First-principles data

At the PBEsol level, tetragonal Zn<sub>2</sub>CdMg<sub>2</sub>S<sub>5</sub> [I-4m2] (+1.5% biaxial strain in the (001) plane) shows an atomic volume of 21.8 A^3/atom.
According to PBEsol, tetragonal silver metaborate [I-42d] has an atomic volume of 9.1 A^3/atom.